First-principles data

decomposition of adsorbed CH₂C(O)CHCC(CC)CC to adsorbed CH₂C(O)CHCC(C)CC and adsorbed atomic carbon on the Ru(101̄1) surface
functional: RPBE//rev-vdW-DF2
activation energy from the adsorbed reactant: 0.91 eV